Calculated properties

According to DFT-PBEsol, CdLi6Zn (R-3m) has an energy of formation of -0.1 eV per atom.